* ordered WGe0.5Si1.5 (C2): DFT-r2SCAN average of the 10 shortest interatomic distances from the W site 2.642 angstrom